compound, symmetry, case, functional, remark, result
2H-silicon carbide(101̄0) slab, -, "hydrogen-terminated film, 5.4 Å thick", PBE+D3, -, electron affinity 1.48 eV
GeO₄Sn(010) slab, Cmmm, d_slab = 9.8 Å, PET-OMat-S (machine-learned potential), -, surface energy 1.02 J/m²
InN₃Sc₂, -, "(101̄0) thin film, film thickness ~11 Å, {211}-oriented with respect to the parent cubic axes", PBE, -, ionization potential 3.73 eV
HfSe₄V, P2/m, -, PBEsol, -, net magnetic moment 0.19 μB per atom
S₂Se₄Sn₃, Cm, -, AM05, -, mean electron effective mass 0.37 electron masses
SSeW, Imm2, "2D sheet, 2L", PBE+D3(BJ), doubtful, mean electron effective mass 0.62 electron masses
HZO(001) slab, P2₁/c, d_slab = 10.7 Å, PBEsol, -, mean distance to the nearest neighbour 2.010 Å; distance between the film's outermost nuclei 9.572 Å; shortest distance between two atoms 1.952 Å
AlGa₂In₃N₆, Cm, -, HSE06@PBE, -, calculated widest gap near the Fermi level 1.743 eV; calculated gap between filled and empty levels 1.743 eV
LaLu(112̄0) slab, P6̄m2, d_slab = 5.3 Å, PBEsol, doubtful, density of states within about 0.2 eV of the Fermi level 1.929 states/eV per atom
C₂TiW(112̄0) slab, R3̄m, d_slab = 9.1 Å, PBEsol, -, surface energy 3.30 J/m²
Si4Ge3C, P-43m, -, PBEsol, -, density 3.963 g/cm³; mean distance to the nearest neighbour 2.143 Å; lattice constant a 5.234 Å; mean distance from Ge to its 4 nearest neighbours 2.365 Å; mean distance from C to its 4 nearest neighbours 2.010 Å
LiHf2Rh4In, R-3m, -, r²SCAN, -, density of states within about 0.4 eV of the Fermi level 0.245 states/eV per atom
AlGaIn₂N₄(112̄0) slab, P3m1, d_slab = 5.1 Å, TPSS, -, calculated smallest direct gap 0.681 eV
AlInO₃, R3c, "neutral aluminum monovacancy, 40-atom supercell, referenced to the pure elements", SevenNet-0 (machine-learned potential), -, formation energy 11.02 eV
half-Heusler AuPbY(110) slab, -, d_slab = 9.5 Å, PBE, doubtful: it includes the strain energy of another functional's geometry, surface energy 1.08 J/m²
MoSi₄W(100) slab, Cmmm, d_slab = 11.2 Å, r²SCAN, -, surface energy 2.37 J/m²
CdSnTe₂(112̄0) slab, R3̄m, d_slab = 4.3 Å, LDA, -, ionization potential 5.05 eV
NbP₂Ta(010) slab, Imm2, d_slab = 6.6 Å, PBEsol, -, surface energy 2.94 J/m²
HfWO4, P-1, "(100) surface, 15.0 Å film", PBE, -, density of states within about 0.2 eV of the Fermi level 0.318 states/eV per atom
In2AlP2As, P3m1, "(11-20) surface, 6.1 Å film", HSEsol, -, calculated band gap 1.09 eV
Cd₂MgSe₆Zn₃, P31m, -, PET-OMat-S (machine-learned potential), -, bulk modulus 49 GPa
ZrTaSnS6, Cm, "sheet, 1 layer", PET-OMat-S (machine-learned potential), doubtful: it includes the strain energy of another functional's geometry, formation energy -0.96 eV per atom
CuGaAsBr, R3m, -, PET-MAD-S 1.6 (machine-learned potential), -, volume 23.3 Å³ per atom
CdMg₂SSe₅Zn₃, P3m1, -, PBE+D3(BJ), doubtful: it includes the strain energy of another functional's geometry, energy of mixing from Mg2Zn4SSe5 and Mg2Cd4SSe5 in the P3m1 structure 14.57 meV/atom